With BEEF-vdW, we obtain for monoclinic In$_2$B$_4$SbAs$_5$ (Cm, monoclinic) a density of states within about 0.4 eV of the Fermi level of 0.280 states/eV per atom. With GGA-PBEsol, we obtain for a tantalum-for-titanium substitution (Ta$_\text{Ti}$) in orthorhombic Ti$_2$Rh$_5$Si (Pbam, orthorhombic) (with 25% tantalum) a density of states within about 0.4 eV of the Fermi level of 0.343 states/eV per atom.